Calculated properties

spinel ZnCr2S4 (Fd-3m) | PBEsol (remark: the highest of several) | LO phonon frequency at Γ 387 cm^-1